DFT results

compound & space group & case & measured & method & remark & energy of formation [eV per atom] \\
\hline
Ga$_{6}$Se$_{3}$TeS$_{2}$ & - & freestanding sheet & - & PBE+D4 & doubtful: it includes the strain energy of another functional's geometry & -0.5 \\
MnP-type cobalt monophosphide & - & - & formation enthalpy = -30 kcal/mol (orthorhombic, 298 K) & DFT (r2SCAN) & - & -0.5 \\
Ca$_{6}$As$_{3}$Br$_{2}$Cl & P31m, #157 & - & - & DFT (PBEsol) & - & -1.6 \\
HfSnSe4 & I41/a & - & - & PET-OMat-S (machine-learned potential) & - & -0.7 \\
GaInPAs & Pmc2$_{1}$, #26 & - & - & DFT (LDA) & - & -0.3 \\
Ga$_{2}$InP$_{3}$ & P3m1, #156 & - & - & PBE+D3(BJ) & doubtful: it includes the strain energy of another functional's geometry & -0.3 \\
beta-quartz beryllium difluoride & - & - & BeF2 (phase not stated): formation enthalpy = -1026.8 kJ/mol (298 K) & DFT (PBEsol) & - & -3.3 \\
SnPbSSe & R3m, #160 & - & - & PBE+SOC & doubtful: it includes the strain energy of another functional's geometry & -0.5 \\
silver orthothiophosphate & Pmn2$_{1}$, #31 & - & - & DFT (PBEsol) & - & -0.2 \\
Sr2LaTaAs4 & C2/m & - & - & revPBE & doubtful: it includes the strain energy of another functional's geometry & -1.0 \\
Si$_{4}$SnGe$_{3}$ & Pm, #6 & - & - & DFT (PBE) & - & 0.1 \\
pyrochlore LHO & Fd$\bar{3}$m, #227 & - & - & DFT (r2SCAN) & - & -4.0 \\